Calculated properties

According to r2SCAN+rVV10, ScIn3S6 (I41/amd) has a theoretical density of 4.13 g/cm³, an energy relative to competing phases of 26 meV per atom and a cohesive energy per atom of 4.17 eV/atom.

At the r2SCAN, harmonic level, FeBe3 (Pm-3m) shows a lowest zone-centre optical mode frequency calculated with r2SCAN (negative if imaginary) of 445 cm^-1, a maximum Γ-point phonon frequency ω_max (r²SCAN, no non-analytic term correction) of 600 cm^-1, a lowest r2SCAN phonon frequency at zone-boundary points q = G/2 (negative if imaginary) of 220 cm^-1, a wavenumber of the largest imaginary mode at the r²SCAN level (written as negative, 0 if absent) of 0 cm^-1, an ω_max (r2SCAN) of 630 cm^-1 and a r²SCAN mean phonon frequency of 440 cm^-1.

According to DFT-r2SCAN, rhombohedral HgNiO₃ (R-3) has a volume of 11.4 Å³ per atom.

According to DFT-r2SCAN, rhombohedral FeCuSb (R3m) has a volume of 17.6 Å³ per atom.

At the DFT-r2SCAN level, orthorhombic Nb₂MnB₄ (Immm) shows a calculated band gap E_g of 0.00 eV.

At the r2SCAN+U level, rhombohedral CaMnFe₄O₈ (R3m) shows a G of 46 GPa and a modulus of elasticity in tension of 126 GPa.

At the DFT-r2SCAN level, orthorhombic RbFeO₂ (Pna2₁) shows a ΔH_f of -1.78 eV/atom.

At the DFT-r2SCAN level, tetragonal MgFe₂Ir₄Al (P4mm) shows a theoretical density of 14.11 g/cm³, an energy relative to competing phases of 24 meV per atom, a cohesive energy per atom of 5.86 eV/atom and a total DOS at the Fermi energy of 0.28 per eV per atom.

At the DFT-r2SCAN level, tetragonal CrCoIrPdPtZn₃ (P4mm) shows a maximum local magnetic moment of 2.68 Bohr magnetons, a spontaneous magnetization of 0.00 T, an abs((N_↑ − N_↓)/(N_↑ + N_↓)) at E_F of 0.00 % and a FM stabilisation energy against the most favourable competing order of -51.2 meV per magnetic atom.

According to DFT-r2SCAN, tetragonal In₃Ti₂N₅ (I4/mmm) has a maximum local magnetic moment of 0.45 Bohr magnetons, a spontaneous magnetization of 0.00 T, an abs((N_↑ − N_↓)/(N_↑ + N_↓)) at E_F of 0.00 % and a FM stabilisation energy against the most favourable competing order of -11 meV per magnetic atom.

At the DFT-r2SCAN level, FePd6Au (P4/mmm) shows a theoretical density of 12.35 g/cm³ and a total DOS at the Fermi energy of 0.73 per eV per atom.

According to DFT-r2SCAN, a (102)-oriented tetragonal Y₂Fe₃CoGe₄ surface (P-4m2) has a γ_surf of 1.41 J m-2.

At the DFT-HSE06 level, monoclinic Ra₂TiO₄ (P2₁/c) shows a volume of 19.0 Å³ per atom.

At the DFT-r2SCAN level, a (110)-oriented cubic Cs₂AuI surface (Fm-3m) shows an IP of 4.63 eV.

In the lab, PdTe (P63/mmc) shows a superconducting temperature of 3.85 K (B8_1). At the anisotropic Eliashberg theory in r2SCAN level, hexagonal PdTe shows a r2SCAN superconducting critical temperature from the anisotropic Eliashberg equations of 4.2 K.

At the DFT-r2SCAN level, LiTi2(PO4)3 (R-3c) shows a magnetization M of 0.00 Bohr magnetons per atom.